Calculated properties

| crystal | space group | system | theory | surface energy [J m⁻²] |
|---|---|---|---|---|
| MoNbN2 | Pmmn | (101) face | r2SCAN | 2.0 |
| Pt4Pd | Immm | (015) face | r2SCAN | 1.6 |